Computed values

intermediate state of parallel-stacked bilayer InSe midway between the AbbA BccB and AbbA CaaC configurations, compressed along the stacking direction at 8 GPa, stacking written bottom first, anions in caps
functional: HSE06-D3(BJ) on r2SCAN+rVV10 geometries
remark: not checked against measurements; sensitive to the layer spacing, which this method didn't relax
energy (enthalpy) relative to AbbA BccB stacking: 126.86 meV per unit cell